DD-RSH-CAM predicts that a tungsten-for-silicon substitution (4-fold site) in benitoite-type BaSi4O9 (substitution level 1/8) has a calculated ε(lowest unoccupied) − ε(highest occupied) of 5.167 eV, a total spin magnetic moment of the cell of 2 μB and a maximum local spin moment of 1.022 μB.

AM05 predicts that In4Ga3N7 (No. 119) has a calculated ε(lowest unoccupied) − ε(highest occupied) of 0.114 eV and a calculated maximum bandgap in the neighbourhood of the Fermi energy of 0.272 eV.

rev-vdW-DF2 predicts that an arsenic-for-selenium substitution in Sn3Ge4SeTe6 (No. 160) (substitution level 1/4) has a calculated ε(lowest unoccupied) − ε(highest occupied) of 0.000 eV.

HSE06 predicts that neutral arsenic on the tin site in Cd2Sn2AsSb3 (No. 5) (supercell size: 32 atoms) has a calculated ε(lowest unoccupied) − ε(highest occupied) of 0.000 eV.

LDA gives a chlorine-for-tellurium substitution in NaCl-type tin telluride (substitution level 1/16) a calculated ε(lowest unoccupied) − ε(highest occupied) of 0.000 eV.

DSH predicts that a neutral arsenic vacancy defect (site 3 of 3) in Al7P2As3Sb2 (No. 160) (supercell size: 56 atoms) has a calculated ε(lowest unoccupied) − ε(highest occupied) of 0.000 eV.

LC-ωPBE predicts that a silicon-for-phosphorus substitution in monazite-type bismuth phosphate (25% Si-doped) has a calculated ε(lowest unoccupied) − ε(highest occupied) of 7.028 eV, a total spin magnetic moment of the cell of 1 μB and a maximum local spin moment of 0.742 μB.

HISS gives MnIn2GeO6 (No. 146) a calculated ε(lowest unoccupied) − ε(highest occupied) of 2.887 eV and a maximum local spin moment of 4.372 μB.

M08-HX predicts that a neutral arsenic vacancy defect (site 1 of 2) in K2As3 (No. 69) (supercell size: 30 atoms) has a calculated ε(lowest unoccupied) − ε(highest occupied) of 1.988 eV, a total spin magnetic moment of the cell of 1 μB and a maximum local spin moment of 0.184 μB.

HSE06 predicts that a germanium-for-indium substitution (site 3 of 6) in In6GaP3As4 (No. 160) (5.56% Ge-doped) has a calculated ε(lowest unoccupied) − ε(highest occupied) of 0.000 eV.

optB88-vdW predicts that a cadmium-for-indium substitution (site 2 of 2) in In3Ga2AlAs6 (No. 3) (substitution level 1/6) has a calculated ε(lowest unoccupied) − ε(highest occupied) of 0.000 eV.

PBEsol gives ordered InAs0.4Sb0.6 (No. 8) a calculated ε(lowest unoccupied) − ε(highest occupied) of 0.000 eV.